Calculated properties

| formula | symmetry | case | method | defect formation energy [eV] |
|---|---|---|---|---|
| monoclinic La2Ni2O5 | C2/c | V_{O}[0], 8f site at (0.23, 0.04, 0.98), O-rich conditions | r2SCAN+U | 4.51 |
| monoclinic ordered Hg0.5Cd0.5O | C2/m | V_{Hg}[0], under mercury-rich conditions | r2SCAN | 2.68 |
| orthorhombic Ag2GeS4Zn | Pmn21 | V_{Zn}[0], under zinc-rich conditions | r2SCAN | 3.07 |
| antiperovskite CInY3 | - | V_{Y}[0], under yttrium-rich conditions | r2SCAN | 3.97 |
| YCrTeO6 | P-31c | neutral O vacancy, O-rich | r2SCAN+U | 3.89 |
| hexagonal AlBaGe | P-6m2 | V_{Ba}[0], under barium-rich conditions | r2SCAN | 2.66 |
| tetragonal LaPd2Si2 | I4/mmm | V_{Pd}[0], under palladium-rich conditions | r2SCAN | 1.99 |
| half-Heusler CoNbSb | - | V_{Nb}[0], under niobium-rich conditions | r2SCAN | -2.10 |